Computed values

Task: estimate the r2SCAN meta-GGA result for AlF₆KZn (space group Pnma).
Answer: average Bader volume per K atom 20.6 Å³, average Bader volume per Zn atom 8.6 Å³, average Bader volume per Al atom 3.0 Å³ and average Bader volume per F atom 13.8 Å³

Task: estimate the r²SCAN+rVV10 result for BiCTi₂ (space group Pmmn) (remark: metallic, and in good metals electrons carry most of the heat).
Answer: ratio of bulk modulus to shear modulus 1.81, longitudinal sound velocity vL 3.98 km s⁻¹, speed of sound (transverse waves) 2.25 km s⁻¹, average sound velocity 2.50 km s⁻¹, Debye temperature TD 286 K and amorphous limit of the lattice thermal conductivity 0.70 W/mK

Q: What does r²SCAN with spin–orbit coupling give for PS₂Se₂Y (space group P-1)?
A: The spin splitting ΔEVB is 0.00 meV, the valence-band spin-splitting coefficient α is 0.00 eV Å, the conduction-electron spin splitting is 0.00 meV and the CB spin-splitting coefficient α is 0.00 eV Å.

Q: What does r2SCAN meta-GGA give for Mg6Pd2Au (space group P42/mnm)?
A: The bulk modulus K is 69 GPa.

Task: estimate the r2SCAN meta-GGA result for Tm2RuB6 (space group Pbam).
Answer: reflectivity at 450 nm 46 %, reflectivity at 550 nm 48 %, reflectivity at 633 nm 48 % and reflectivity at 650 nm 48 %

Task: estimate the r2SCAN meta-GGA result for TmZnGa (space group P63/mmc).
Answer: ε″ (interband, 3 eV) 11 and ε″ (interband, 5 eV) 10

Task: estimate the r2SCAN meta-GGA result for AgCoY₄ (space group F-43m).
Answer: ε″ (interband, 3 eV) 11 and ε″ (interband, 5 eV) 4.5

Task: estimate the r2SCAN meta-GGA result for AsGeHf₄ (space group P4/mcc).
Answer: Vzz(Hf) 7.27 ×10²¹ V/m², hafnium electric field gradient (EFG) asymmetry parameter 0.92, magnitude of the Hf quadrupole coupling constant 593 MHz, position of the highest-frequency peak in the hafnium NQR spectrum 115 MHz, Vzz(Ge) 12.5 ×10²¹ V/m² and germanium electric field gradient (EFG) asymmetry parameter 0.00

Q: What does HSE06 hybrid DFT give for Ca₂GaSbSe₅ (space group Cmc2₁)?
A: The calculated Eg is 1.41 eV.

Task: estimate the r2SCAN meta-GGA result for PtAuZn4 (space group C2/m).
Answer: closest Zn–Zn contact distance 2.64 Å, minimum Pt–Zn interatomic distance 2.67 Å and minimum Au–Zn interatomic distance 2.74 Å

Task: estimate the r2SCAN meta-GGA result for As₂CaO₆ (space group P6₃/mcm).
Answer: E_f -1.93 eV atom⁻¹

Q: What does r²SCAN+U give for GdPuO4 (space group I41/amd)?
A: The 5f orbital population per Pu atom (occupied states) is 4.6, the occupied Pu 5f band center relative to the valence band maximum is -1.94 eV, the 2p orbital population per O atom (occupied states) is 4.7 and the occupied O 2p band center relative to the valence band maximum is -2.61 eV.

Task: estimate the r²SCAN+rVV10 result for Cl₃InSn (space group R-3).
Answer: splitting of the top two valence bands 0.62 eV

Q: What does r²SCAN+rVV10 give for Ag₄Br₂Cl₅ (space group P-1)?
A: The minimum Ag–Cl interatomic distance is 2.39 Å and the minimum Ag–Br interatomic distance is 2.55 Å.

Task: estimate the r2SCAN meta-GGA result for Ca₂CuGe₄Ir₃ (space group P-4m2).
Answer: average Bader volume per Ca atom 13.2 Å³, average Bader volume per Ir atom 24.4 Å³, average Bader volume per Cu atom 14.5 Å³ and average Bader volume per Ge atom 16.3 Å³

Q: What does r²SCAN+rVV10 give for InLa₂MnSe₅ (space group Cmc2₁)?
A: The minimum Mn–Se interatomic distance is 2.53 Å, the minimum In–Se interatomic distance is 2.69 Å and the minimum La–Se interatomic distance is 3.08 Å.

Task: estimate the r2SCAN meta-GGA result for AgLa₇Pt₅ (space group Cmcm).
Answer: E_f -1.01 eV atom⁻¹

Q: What does r2SCAN meta-GGA give for Rb2Cu2TiS4 (space group P42/mcm)?
A: The conduction-band effective mass parallel to the ab plane is 0.99 m0 and the electron m* (∥ c) is 2.6 m0.

Task: estimate the r2SCAN meta-GGA result for B₆Ta₂Ti₃ (space group Cmmm).
Answer: closest B–B contact distance 1.75 Å, minimum Ti–B interatomic distance 2.36 Å and minimum Ta–B interatomic distance 2.37 Å

Task: estimate the r²SCAN+rVV10 result for Bi₂Ge₂La₅ (space group Cmce).
Answer: average Bader volume per La atom 25.6 Å³, average Bader volume per Ge atom 34.1 Å³ and average Bader volume per Bi atom 46.3 Å³

Q: What does r²SCAN shifted to the HSE06 gap give for ClF₂Li₃ (space group Immm)?
A: The E_onset (direct absorption, α = 1/μm) is 8.42 eV, the calculated absorption edge offset above Eg is 0.27 eV, the E_onset (direct absorption, α = 10/μm) is 9.11 eV, the direct absorption coefficient at 589 nm is 0.00 per μm and the ideal solar cell efficiency η (thickness L = 0.5 μm, direct absorption) is 0.0 %.

Task: estimate the r2SCAN meta-GGA result for Fe₄TiZn (space group F-43m).
Answer: closest Fe–Fe contact distance 2.39 Å, minimum Fe–Zn interatomic distance 2.80 Å and minimum Ti–Fe interatomic distance 2.80 Å

Task: estimate the r2SCAN meta-GGA result for Ga₄RhRu₂Y (space group R-3m).
Answer: Vzz(Y) -1.24 ×10²¹ V/m², yttrium electric field gradient (EFG) asymmetry parameter 0.00, Vzz(Rh) -1.99 ×10²¹ V/m² and rhodium electric field gradient (EFG) asymmetry parameter 0.00

Q: What does r²SCAN with spin–orbit coupling give for F₆K₃NO₃Si (space group P6₃/mmc)?
A: The spin splitting ΔEVB is 0.00 meV, the valence-band spin-splitting coefficient α is 0.00 eV Å, the conduction-electron spin splitting is 0.00 meV and the CB spin-splitting coefficient α is 0.00 eV Å.

Task: estimate the r²SCAN+U result for LiFe(HPO3)2 (space group I-42d).
Answer: Weiss constant θ -53 K

Q: What does r²SCAN+rVV10 shifted to the HSE06 gap give for As₄GeMg₃Rb₂ (space group C222)?
A: The n∞ is 2.73, the ε_inf is 7.43, the n at 589 nm is 2.74, the long-wavelength birefringence is 0.108, the refractive-index anisotropy at 589 nm is 0.272 and the E_onset (direct absorption, α = 1/μm) is 1.53 eV.

Task: estimate the r²SCAN+rVV10 result for C8H12ClN3O3S (space group P21).
Answer: Vzz(S) -26.2 ×10²¹ V/m², sulfur electric field gradient (EFG) asymmetry parameter 0.54, magnitude of the S quadrupole coupling constant 44.0 MHz, position of the highest-frequency peak in the sulfur NQR spectrum 23.0 MHz, Vzz(Cl) 1.82 ×10²¹ V/m² and chlorine electric field gradient (EFG) asymmetry parameter 0.82

Task: estimate the r2SCAN meta-GGA result for AuCRhSr₂ (space group P4/mmm).
Answer: ε″ (interband, 3 eV) 7.1 and ε″ (interband, 5 eV) 3.7

Q: What does r2SCAN meta-GGA give for CaGe₂Mg₂Pd₂ (space group R-3m)?
A: The hyperbolic bandwidth is 0.00 eV and the ⟨ε2^inter⟩ (800–2500 nm) is 26.

Task: estimate the r²SCAN+U+rVV10 result for C₅H₁₈N₂O₂₁Se₆V₃ (space group P1).
Answer: Nv at 300 K 7.1e+20 cm⁻³, splitting between the top valence band and the next same-spin band 0.01 eV and absolute VBM↑–VBM↓ separation 1.57 eV

Task: estimate the r²SCAN+rVV10 result for La₃Se₆Y (space group P2₁/c).
Answer: electron mass 2° off the a-axis 1.4 m0, electron effective mass along b 2.1 m0 and effective electron mass at 2° to the ab-plane normal 2.4 m0

Q: What does r2SCAN meta-GGA give for MgO₃Zn₂ (space group P-3m1)?
A: The first-order pressure coefficient of the electronic gap is 32.0 meV/GPa, the calculated derivative of the band gap with respect to ln V is -5.86 eV, the calculated aV (lowest direct gap) is -5.86 eV and the bulk modulus B is 183 GPa.